HISS gives the aluminum-hydrogen pair (Al_Zr–H_i) in ordered Hf0.5Zr0.5O2 in Pc (net spin 1 μB at charge +1 and 0 μB at charge 0) (remark: the same atoms are lower as another defect) a mass-weighted displacement ΔQ between the charge states (+1/0) of 3.13 amu^½ Å and a largest displacement of an atom between the charge states (+1/0) of 0.26 Å. HISS gives a magnesium dopant on an aluminum site (Mg_Al) in AlN (net spin 1 μB at charge 0 and 0 μB at charge -1) a mass-weighted displacement ΔQ between the charge states (0/-1) of 1.34 amu^½ Å and a largest displacement of an atom between the charge states (0/-1) of 0.17 Å. HSE06 hybrid DFT predicts that W on Hf's site next to a vacancy of Hf in monoclinic HfO2 in P21/c (net spin 1 μB at charge +1 and 0 μB at charge 0, in a metastable form at charge 0) (remark: one charge is never the lowest (negative U)) has a mass-weighted displacement ΔQ between the charge states (+1/0) of 3.58 amu^½ Å and a largest displacement of an atom between the charge states (+1/0) of 0.14 Å. HISS predicts that the phosphorus-hydrogen pair (P_C–H_i) in 4H-SiC (on the quasi-cubic site of C, net spin 1 μB at charge +1 and 0 μB at charge 0, in a metastable form at charge +1) (remark: one charge is never the lowest (negative U)) has a mass-weighted displacement ΔQ between the charge states (+1/0) of 1.04 amu^½ Å and a largest displacement of an atom between the charge states (+1/0) of 0.21 Å.